{"compound": "Pt2SeS", "space_group": "Fmmm", "method": "r²SCAN+rVV10", "remark": "doubtful: it includes the strain energy of another functional's geometry", "excess enthalpy over a mechanical mixture of P42/mmc PtS and P42/mmc PtSe [meV/atom]": 23.58}